* orthorhombic Ba4ZnO (space group Cmcm), (001) facet, 10.7 Å slab: vdW-DF2 work function 1.04 eV
* NiTe2V2O10 (space group P-1), neutral O vacancy (next to 1 Ni and 2 Te), 30-atom cell: PBEsol+SOC net spin moment of the cell 3.991 μB, largest spin moment on one atom 1.452 μB, largest orbital moment on one atom, in size 0.153 μB
* tetragonal Be3ZnO4 (space group I-42m), (100) facet, 10.0 Å slab: DFT-HSE06 calculated band gap 1.92 eV
* orthorhombic SrNi2ZnF8 (space group Cmmm), substitutional O on the F site (O_F) (next to 2 Ni and 1 Zn), 1-in-32 replacement: r²SCAN+rVV10 calculated gap between filled and empty levels 1.013 eV
* Cu2Cr3SbS8 (space group R-3m), neutral S interstitial, 28-atom cell: DFT-r2SCAN density of states within about 0.4 eV of the Fermi level 0.110 states/eV per atom, spin polarisation near the Fermi level -3.53 %, net spin moment of the cell 16 μB, largest spin moment on one atom 2.824 μB
* trigonal CoAuCuSn3 (space group P-3m1), (10-10) facet, 3.5 Å slab: DFT-r2SCAN surface energy 0.88 J/m2
* Ca2Zn3Ge (space group Pmc21), (110) surface, 11.4 Å film: DFT-r2SCAN (remark: doubtful: it includes the strain energy of another functional's geometry) surface energy 1.16 J/m2
* hexagonal Al3PAs2 (space group P63mc): DFT-PBEsol hole mass (harmonic mean over directions) 0.317 m_e, shear modulus (Hill average) 39.72 GPa, Young's modulus (Hill average) 101.6 GPa, elastic constant C11 135.6 GPa, elastic constant C12 53.87 GPa